First-principles data

Task: estimate the PBEsol result for a free-standing 2D crystal of H2Cd2O3.
Answer: E_vac − E_VBM 3.72 eV

Q: What does PBEsol give for Pt2YCa (Amm2)?
A: The cell volume per atom is 21.8 Å3/atom.

Q: What does r2SCAN+rVV10 give for Ni5Co (Cmmm)?
A: The magnetic moment is 0.93 μ_B/atom.

Q: What does r2SCAN give for VFeO4-IV (remark: not the ground state; doubtful: it includes the strain energy of another functional's geometry)?
A: The E_f is -2.15 eV per atom.
When VFeO4 (P-1) is measured, the formation enthalpy is -2.0072 eV/atom (298 K).

Task: estimate the SevenNet-0 (machine-learned potential) result for GaCd2AuO4 (Aem2).
Answer: E_f -0.97 eV per atom

Task: estimate the PET-OMAD-S (machine-learned potential) result for In3Ag2CuMg6Ba3 (Fmm2) (remark: doubtful: the cell and its end members may not have kept one structure).
Answer: enthalpy of mixing ΔH_mix from the I4mm end members BaMg2AgIn and BaMg2CuIn 0.456 meV/atom

Task: estimate the PET-OMAD-S (machine-learned potential) result for Cu2CaAs2 (P-3m1).
Answer: cell volume per atom 18.6 Å3/atom

Task: estimate the r2SCAN result for gallium replacing silicon (12-fold site) in C49 TiSi2 (Cmcm) (site fraction 1/36).
Answer: lattice parameter along the a axis 3.533 Å, lattice parameter b 13.51 Å, cell parameter along the c axis 3.571 Å, average distance from the dopant site to its 12 nearest neighbors 2.774 Å and atomic volume change ΔΩ/Ω0 0.318 %

Q: What does PET-OMAD-S (machine-learned potential) give for Sr2Sc2CuAgTe6 (Amm2)?
A: The G_VRH is 19.04 GPa, the modulus of elasticity (Hill average) is 49.54 GPa, the maximum zone-centre vibrational frequency of the computational cell is 214.2 cm-1, the enthalpy of mixing ΔH_mix from the Cmcm end members SrScCuTe3 and SrScAgTe3 is 0.693 meV/atom, the Poisson's ratio (Hill) is 0.301 and the speed of sound (longitudinal, polycrystalline) is 3.315 km s⁻¹.

Q: What does HISS give for RuSrGe3 (10-10) (P6_3/mmc) (10.6-Å-thick slab)?
A: The N(E) within ~0.2 eV of EF is 0.441 states/eV per atom.

Task: estimate the HSE06 result for H2MgHgO2F2 (Pm).
Answer: directionally averaged hole effective mass (harmonic mean) 2.104 m_e

Task: estimate the PBEsol result for O substituting for F (site 1 of 2) in In2TiF6 (C2/m) (1 in 18).
Answer: ΔE_sub 1.40 eV

Task: estimate the PBEsol result for CsCl-type AuSc (110) (19.0-Å-thick slab).
Answer: γ_surf 1.28 J/m²

Task: estimate the AM05 result for chlorine replacing oxygen (site 1 of 4) in RuW2HfO8 (Cmm2) (site fraction 1/16).
Answer: N(E) within ~0.4 eV of EF 0.378 states/eV per atom

Task: estimate the WC result for Al2Zn2Pd3 (0001) (R-3m) (6.8-Å-thick slab).
Answer: N(E) within ~0.2 eV of EF 0.448 states/eV per atom

Task: estimate the TASK result for a neutral V vacancy (site 2 of 2) in TiV2MoN4 (P3m1) (32-atom cell).
Answer: N(E) within ~0.4 eV of EF 0.348 states/eV per atom